## clean Cu(111), RuO4 adsorbed on a full inhibitor layer of butylamine (bound by BuNH2 → C4H10N* + ½ H2; 6.1 per nm²), less one molecule per cell,, slab cell with a surface area of 1.48 nm²
r2SCAN+rVV10 results
remark: not checked against measurements
adsorption energy of the intact molecule, negative when bound: -3.59 eV

## clean Ru(0001), tetrakis(tert-butoxo)hafnium adsorbed on a full inhibitor layer of butanal (bound by butanal → C4H7O* + ½ H2; 3.8 per nm²), slab cell with a surface area of 1.57 nm²
r2SCAN+rVV10 results
remark: not checked against measurements
adsorption energy of the intact molecule, negative when bound: -1.11 eV

## a-SiO2 slab with 4.1 surface OH per nm², H2O adsorbed on a full inhibitor layer of 2,2,6,6-tetramethyl-3,5-heptanedione (enol) (bound by Hthd + OH* → C11H19O2* + H2O; 1.4 per nm²), slab cell with a surface area of 1.45 nm²
HSE06-D3(BJ)//r2SCAN+rVV10 results
remark: r2SCAN+rVV10 missed its lab check on layers' densities and losses; one patch of a glass that a learned potential made; the reference surface relaxed to a lower form; the slab has a lower form
adsorption energy of the intact molecule, negative when bound: -0.37 eV

## pristine TiN(100), bis(ethylcyclopentadienyl)ruthenium adsorbed on a full inhibitor layer of CF3COOH (bound by CF3COOH → C2O2F3* + ½ H2; 5.6 per nm²), slab cell with a surface area of 1.78 nm²
optB88-vdW//r2SCAN+rVV10 results
remark: not checked against measurements
adsorption energy of the intact molecule, negative when bound: -1.03 eV

## amorphous Ta2O5 with 4.7 OH per nm², HfCl4 adsorbed on a full inhibitor layer of (dimethylamino)trimethylsilane (bound by SiMe3(NMe2) + H* → SiC3H9* + C2H7N; 3.9 per nm²), less one molecule per cell,, 1.27 nm² cell
HSE06-D3(BJ)//r2SCAN+rVV10 results
remark: not checked against measurements; one patch of a glass that a learned potential made; the slab has a lower form
adsorption energy of the intact molecule, negative when bound: -1.01 eV

## clean Mo(110), Mo(CO)6 adsorbed on a full inhibitor layer of butylphosphonic acid (bound by BuPO3H2 → PC4H10O3* + ½ H2; 5.9 per nm²), slab cell with a surface area of 1.54 nm²
optB88-vdW//r2SCAN+rVV10 results
remark: not checked against measurements; its electronic state is in doubt
adsorption energy of the intact molecule, negative when bound: -0.46 eV

## a-TiO2 slab with 4.1 surface OH per nm², MoCl5 adsorbed on a full inhibitor layer of butylphosphonic acid (bound by BuPO3H2 + OH* → PC4H10O3* + H2O; 3.4 per nm²), less one molecule per cell,, slab cell with a surface area of 1.46 nm²
HSE06-D3(BJ)//r2SCAN+rVV10 results
remark: not checked against measurements; one patch of a glass that a learned potential made; the reference layer relaxed to a lower form
adsorption energy of the intact molecule, negative when bound: -1.31 eV

## Cu2O(100) with 5.6×10¹⁴ cm⁻² bridging OH (copper native oxide model), MoCl5 adsorbed on a full inhibitor layer of bis(dimethylamino)dimethylsilane (bound by SiMe2(NMe2)2 + H* → SiC4H12N* + C2H7N; 1.4 per nm²), less one molecule per cell,, slab cell with a surface area of 1.43 nm²
optB88-vdW//r2SCAN+rVV10 results
remark: not checked against measurements
adsorption energy of the intact molecule, negative when bound: -2.48 eV

## clean (001) surface of C54-TiSi2, MoCl5 adsorbed on a full inhibitor layer of (dimethylamino)trimethylsilane (bound by SiMe3(NMe2) → SiC3H9* + C2H6N*; 1.3 per nm²), less one molecule per cell,, slab cell with a surface area of 1.57 nm²
rev-vdW-DF2//r2SCAN+rVV10 results
remark: not checked against measurements; the inhibitors move aside, over an unknown barrier; the slab has a lower form
adsorption energy of the intact molecule, negative when bound: -7.19 eV

## amorphous Si3N4 film surface with NH2 and NH site densities of 4.3 and 4.3 nm⁻², respectively, tetraisopropoxohafnium adsorbed on a full inhibitor layer of acetylacetone (enol) (bound by Hacac + NH2* → C5H7O2* + NH3; 3.4 per nm²), less one molecule per cell,, slab cell with a surface area of 1.16 nm²
optB88-vdW//r2SCAN+rVV10 results
remark: not checked against measurements; crowded by its periodic images; one patch of a glass that a learned potential made; the slab has a lower form
adsorption energy of the intact molecule, negative when bound: -1.55 eV

## a-Al2O3 slab with 7.2 surface OH per nm², WCl5 adsorbed on a full inhibitor layer of acetic acid (bound by AcOH + OH* → C2H3O2* + H2O; 5.4 per nm²), less one molecule per cell,, slab cell with a surface area of 1.11 nm²
r2SCAN+rVV10 results
remark: not checked against measurements; one patch of a glass that a learned potential made; the reference layer relaxed to a lower form; the slab has a lower form
adsorption energy of the intact molecule, negative when bound: -1.63 eV

## a-HfO2 slab with 6.7 surface OH per nm², (cyclopentadienyl)tris(dimethylamido)hafnium adsorbed on a full inhibitor layer of ethanol (bound by EtOH + OH* → C2H5O* + H2O; 5.9 per nm²), slab cell with a surface area of 1.19 nm²
optB88-vdW//r2SCAN+rVV10 results
remark: not checked against measurements; one patch of a glass that a learned potential made
adsorption energy of the intact molecule, negative when bound: -1.06 eV

## amorphous InGaZnO4 with 6.9 OH per nm², HfCl4 adsorbed on a full inhibitor layer of butanethiol (bound by BuSH + OH* → C4H9S* + H2O; 5.2 per nm²), less one molecule per cell,, 1.16 nm² cell
r2SCAN+rVV10 results
remark: not checked against measurements; includes a rearrangement of the surface; one patch of a glass that a learned potential made; the slab has a lower form
adsorption energy of the intact molecule, negative when bound: -0.98 eV

## hydroxylated monoclinic ZrO2(-111), with 4.5 bridging OH per nm², MoO2Cl2 adsorbed on a full inhibitor layer of acetylacetone (enol) (bound by Hacac + OH* → C5H7O2* + H2O; 3.0 per nm²), 1.33 nm² cell
ωB97M-V//r2SCAN+rVV10 results
remark: not checked against measurements
adsorption energy of the intact molecule, negative when bound: -0.94 eV

## 4H-SiC(0001), with one OH on each top Si atom, aniline adsorbed, 0.98 nm² cell
ωB97M-V//r2SCAN+rVV10 results
remark: not checked against measurements; on the hexagonally stacked one of this polytype's two terraces
adsorption energy of the intact molecule, negative when bound: -0.67 eV

## a-MoO3 surface (4.1 OH nm⁻²) representing the native oxide of molybdenum, (ethylcyclopentadienyl)(pyrrolyl)ruthenium adsorbed, slab cell with a surface area of 1.46 nm²
r2SCAN+rVV10 results
remark: not checked against measurements; one patch of a glass that a learned potential made
adsorption energy of the intact molecule, negative when bound: -1.43 eV

## clean Ir(111), H2 adsorbed, slab cell with a surface area of 1.02 nm²
rev-vdW-DF2//r2SCAN+rVV10 results
remark: this method missed its lab check on desorption
adsorption energy of the intact molecule, negative when bound: -0.04 eV

## clean Co(0001), tricarbonyl(trimethylenemethane)ruthenium adsorbed on a full inhibitor layer of ethanol (bound by EtOH → C2H5O* + ½ H2; 5.4 per nm²), slab cell with a surface area of 1.47 nm²
rev-vdW-DF2//r2SCAN+rVV10 results
remark: not checked against measurements
adsorption energy of the intact molecule, negative when bound: -0.30 eV

## pristine TiC(100), HfCl4 adsorbed, slab cell with a surface area of 1.21 nm²
r2SCAN+rVV10 results
remark: not checked against measurements
adsorption energy of the intact molecule, negative when bound: -2.83 eV

## bare W(110), dichlorobis(cyclopentadienyl)hafnium adsorbed on a full inhibitor layer of (dimethylamino)trimethylsilane (bound by SiMe3(NMe2) → SiC5H14N* + ½ H2; 2.0 per nm²), less one molecule per cell,, 1.48 nm² cell
r2SCAN+rVV10 results
remark: not checked against measurements
adsorption energy of the intact molecule, negative when bound: -1.88 eV

## H-capped silicon (100)-(2×1) surface, one H on each atom of the dimers, bis(ethylbenzene)molybdenum adsorbed, slab cell with a surface area of 1.18 nm²
rev-vdW-DF2//r2SCAN+rVV10 results
remark: not checked against measurements; a structure isn't fully relaxed; an electron probably moves on adsorption; crowded by its periodic images
adsorption energy of the intact molecule, negative when bound: -0.72 eV

## hydroxylated wurtzite ZnO(0001), with 5.6 bridging OH per nm², aniline adsorbed, 1.08 nm² cell
HSE06-D3(BJ)//r2SCAN+rVV10 results
remark: not checked against measurements; includes a rearrangement of the surface; the polar slab has an unscreened field
adsorption energy of the intact molecule, negative when bound: -1.70 eV